DFT results

formula, symmetry, system, theory, remark, result
LaTaN3, Cm, -, r²SCAN, signs depend on the cell's orientation, piezoelectric stress coefficient (e31) -0.22 C/m²; piezoelectric stress coefficient (e32) 0.69 C/m²; piezoelectric stress coefficient (e33) 0.86 C/m²; piezoelectric stress coefficient (e35) 1.42 C/m²
Cr1 Na1 S1 Se1, R3m, -, r²SCAN, -, vibrational free energy (50 K) 36 meV/atom; vibrational free energy (100 K) 33 meV/atom; vibrational free energy (200 K) 18 meV/atom; vibrational free energy (298 K) -7 meV/atom; vibrational free energy (600 K) -128 meV/atom; vibrational free energy (1000 K) -346 meV/atom
Ca1 O12 Pd2 Sr7, R32, at 300 kelvin, r²SCAN, -, lattice thermal conductivity 4.0 W/(m K); isotopically pure lattice thermal conductivity 4.1 W/(m K); lattice thermal conductivity in 100 nm grains 2.9 W/(m K); lattice thermal diffusivity 1.7 mm²/s; isochoric heat capacity 2.39 MJ/(m³ K); heat capacity weighted anharmonic linewidth percent of frequency 1.7
Ba1 S5 Sn2, Pccn, at 600 kelvin, r2SCAN+rVV10, -, median speed (heat carriers along the best direction) 1.6 km/s; median lifetime (heat carriers along the best direction) 4.3 ps